Calculated properties

[r2SCAN+rVV10] Ba5AlAt5 in C2/m: theoretical SOC-corrected band gap = 0.00 eV